First-principles data

## LaTe6Y (Amm2), two-dimensional crystal, 2 layers
PBE+D3(BJ) results
average DOS within approximately ±0.2 eV of the Fermi level: 0.237 states/eV per atom

## ordered In0.4Ga0.6N (C2)
r²SCAN results
E_form: -0.39 eV per atom